Crystal & Symmetry & Theory & Result \\
\hline
LiSrLaS3 & No. 62 & r2SCAN+SOC & spin-orbit-induced spin splitting in the valence band 0.00 meV; spin-splitting parameter α of the valence band 0.00 eV Å; conduction band spin-splitting energy 0.00 meV; conduction band spin splitting parameter α_c 0.00 eV Å \\
RbK2In3F12 & No. 166 & r2SCAN+SOC & spin-orbit-induced spin splitting in the valence band 0.00 meV; spin-splitting parameter α of the valence band 0.00 eV Å; conduction band spin-splitting energy 0.00 meV; conduction band spin splitting parameter α_c 0.00 eV Å \\
AuAlSe2 & C2 & r2SCAN+SOC & spin-orbit-induced spin splitting in the valence band 64 meV; conduction band spin-splitting energy 110 meV \\
Ba2CaSb2 & No. 14 & r2SCAN+SOC & spin-orbit-induced spin splitting in the valence band 0.00 meV; spin-splitting parameter α of the valence band 0.00 eV Å; conduction band spin-splitting energy 0.00 meV; conduction band spin splitting parameter α_c 0.00 eV Å \\
Rb4AuHBr2 & P2/m & r2SCAN+SOC & spin-orbit-induced spin splitting in the valence band 0.00 meV; spin-splitting parameter α of the valence band 0.00 eV Å; conduction band spin-splitting energy 0.00 meV; conduction band spin splitting parameter α_c 0.00 eV Å \\
K2HgZn2Se4 & C2/m & r2SCAN+SOC & spin-orbit-induced spin splitting in the valence band 0.00 meV; spin-splitting parameter α of the valence band 0.00 eV Å; conduction band spin-splitting energy 0.00 meV; conduction band spin splitting parameter α_c 0.00 eV Å \\
BaZrF6 & P21/c & r2SCAN+SOC & spin-orbit-induced spin splitting in the valence band 0.00 meV; spin-splitting parameter α of the valence band 0.00 eV Å; conduction band spin-splitting energy 0.00 meV; conduction band spin splitting parameter α_c 0.00 eV Å \\
β-iron tetraphosphide & No. 15 & r2SCAN+SOC & spin-orbit-induced spin splitting in the valence band 0.00 meV; spin-splitting parameter α of the valence band 0.00 eV Å; conduction band spin-splitting energy 0.00 meV; conduction band spin splitting parameter α_c 0.00 eV Å \\
PdAs2F8 & C2/m & r2SCAN+SOC & spin-orbit-induced spin splitting in the valence band 0.00 meV; spin-splitting parameter α of the valence band 0.00 eV Å; conduction band spin-splitting energy 0.00 meV; conduction band spin splitting parameter α_c 0.00 eV Å \\
Ca10(CO3)(PO4)6 & No. 1 & r2SCAN+SOC & spin-orbit-induced spin splitting in the valence band 0.00 meV; conduction band spin-splitting energy 0.00 meV \\
C23H32N4 & P1 & r2SCAN+SOC & spin-orbit-induced spin splitting in the valence band 0.00 meV; conduction band spin-splitting energy 0.00 meV \\
K3Ge(OH)S3·H2O & No. 2 & r2SCAN+SOC & spin-orbit-induced spin splitting in the valence band 0.00 meV; spin-splitting parameter α of the valence band 0.00 eV Å; conduction band spin-splitting energy 0.00 meV; conduction band spin splitting parameter α_c 0.00 eV Å \\
Ca3SbTe & No. 64 & r2SCAN+SOC & spin-orbit-induced spin splitting in the valence band 0.00 meV; spin-splitting parameter α of the valence band 0.00 eV Å; conduction band spin-splitting energy 0.00 meV; conduction band spin splitting parameter α_c 0.00 eV Å \\
KPaO2S & P4mm & r2SCAN+SOC & spin-orbit-induced spin splitting in the valence band 0.00 meV; conduction band spin-splitting energy 0.00 meV \\
SrMgBiF & P4/nmm & r2SCAN+SOC & spin-orbit-induced spin splitting in the valence band 0.00 meV; spin-splitting parameter α of the valence band 0.00 eV Å; conduction band spin-splitting energy 0.00 meV; conduction band spin splitting parameter α_c 0.00 eV Å \\
Sr2CaSnSe4 & No. 10 & r2SCAN+SOC & spin-orbit-induced spin splitting in the valence band 0.00 meV; spin-splitting parameter α of the valence band 0.00 eV Å; conduction band spin-splitting energy 0.00 meV; conduction band spin splitting parameter α_c 0.00 eV Å \\
Ba8In8O19 & No. 8 & r2SCAN+SOC & spin-orbit-induced spin splitting in the valence band 2 meV; conduction band spin-splitting energy 0.00 meV \\
LaTeI & No. 59 & r2SCAN+SOC & spin-orbit-induced spin splitting in the valence band 0.00 meV; spin-splitting parameter α of the valence band 0.00 eV Å; conduction band spin-splitting energy 0.00 meV; conduction band spin splitting parameter α_c 0.00 eV Å \\
Ge2O3 & No. 148 & r2SCAN+SOC & spin-orbit-induced spin splitting in the valence band 0.00 meV; spin-splitting parameter α of the valence band 0.00 eV Å; conduction band spin-splitting energy 0.00 meV; conduction band spin splitting parameter α_c 0.00 eV Å \\
CsI2Br & Pnma & r2SCAN+SOC & spin-orbit-induced spin splitting in the valence band 0.00 meV; spin-splitting parameter α of the valence band 0.00 eV Å; conduction band spin-splitting energy 0.00 meV; conduction band spin splitting parameter α_c 0.00 eV Å \\
Y3Ag4InS8 & No. 166 & r2SCAN+SOC & spin-orbit-induced spin splitting in the valence band 0.00 meV; spin-splitting parameter α of the valence band 0.00 eV Å; conduction band spin-splitting energy 0.00 meV; conduction band spin splitting parameter α_c 0.00 eV Å \\
C9H8N4 & No. 86 & r2SCAN+SOC & spin-orbit-induced spin splitting in the valence band 0.00 meV; spin-splitting parameter α of the valence band 0.00 eV Å; conduction band spin-splitting energy 0.00 meV; conduction band spin splitting parameter α_c 0.00 eV Å \\
Cs2Mo2O5(HAsO4)2·H2O & P-1 & r2SCAN+SOC & spin-orbit-induced spin splitting in the valence band 0.00 meV; spin-splitting parameter α of the valence band 0.00 eV Å; conduction band spin-splitting energy 0.00 meV; conduction band spin splitting parameter α_c 0.00 eV Å \\
BaHCl & P4/nmm & r2SCAN+SOC & spin-orbit-induced spin splitting in the valence band 0.00 meV; spin-splitting parameter α of the valence band 0.00 eV Å; conduction band spin-splitting energy 0.00 meV; conduction band spin splitting parameter α_c 0.00 eV Å \\
K3Mg2Br7 & No. 65 & r2SCAN+SOC & spin-orbit-induced spin splitting in the valence band 0.00 meV; spin-splitting parameter α of the valence band 0.00 eV Å; conduction band spin-splitting energy 0.00 meV; conduction band spin splitting parameter α_c 0.00 eV Å \\
Sr2GaO3Cl & No. 129 & r2SCAN+SOC & spin-orbit-induced spin splitting in the valence band 0.00 meV; spin-splitting parameter α of the valence band 0.00 eV Å; conduction band spin-splitting energy 0.00 meV; conduction band spin splitting parameter α_c 0.00 eV Å \\
AgHg2BS4 & No. 31 & r2SCAN+SOC & spin-orbit-induced spin splitting in the valence band 13 meV; conduction band spin-splitting energy 0.00 meV \\
C30H22F10N2O4 & No. 2 & r2SCAN+SOC & spin-orbit-induced spin splitting in the valence band 0.00 meV; spin-splitting parameter α of the valence band 0.00 eV Å; conduction band spin-splitting energy 0.00 meV; conduction band spin splitting parameter α_c 0.00 eV Å \\
TlGeICl2 & No. 8 & r2SCAN+SOC & spin-orbit-induced spin splitting in the valence band 6 meV; spin-splitting parameter α of the valence band 0.60 eV Å; conduction band spin-splitting energy 28 meV; conduction band spin splitting parameter α_c 0.58 eV Å \\
KSb3O4Br2 & No. 38 & r2SCAN+SOC & spin-orbit-induced spin splitting in the valence band 15 meV; conduction band spin-splitting energy 44 meV; conduction band spin splitting parameter α_c 0.61 eV Å \\
Tl2ZrSeS2 & No. 11 & r2SCAN+SOC & spin-orbit-induced spin splitting in the valence band 0.00 meV; spin-splitting parameter α of the valence band 0.00 eV Å; conduction band spin-splitting energy 0.00 meV; conduction band spin splitting parameter α_c 0.00 eV Å \\
SrYAuS3 & No. 63 & r2SCAN+SOC & spin-orbit-induced spin splitting in the valence band 0.00 meV; spin-splitting parameter α of the valence band 0.00 eV Å; conduction band spin-splitting energy 0.00 meV; conduction band spin splitting parameter α_c 0.00 eV Å \\